First-principles data

hydrogen interstitial defect in amorphous In-Ga-Zn oxide of metal composition In:Ga:Zn = 2:1:2, 161-atom sample no. 5, Fermi level at the conduction band minimum, against ½H2
functional: hybrid DFT (HSE06)
remark: a learned potential made the glass; the activation energy is too high, to judge by measurements
lowest formation energy plus long-range migration barrier (charge +1): 0.07 eV

H_i in amorphous InGaZnO<sub>4</sub>, 168-atom sample no. 7, Fermi level at the conduction band minimum, against ½H2
functional: hybrid DFT (HSE06)
remark: a learned potential made the glass; the activation energy is too high, to judge by measurements
lowest formation energy plus long-range migration barrier (charge +1): 0.12 eV